Computed values

Crystal & Space group & Method & Result \\
\hline
Au2Pd4Mn & P1, #1 & r2SCAN & distance between the nearest manganese and palladium atoms 2.72 angstrom; distance between nearest palladium atoms 2.75 angstrom; distance between the nearest palladium and gold atoms 2.77 angstrom \\
RbNiRhBr6 & P312 & r2SCAN+U+rVV10 & distance between the nearest rhodium and bromine atoms 2.49 angstrom; distance between the nearest nickel and bromine atoms 2.55 angstrom; distance between the nearest rubidium and bromine atoms 3.37 angstrom \\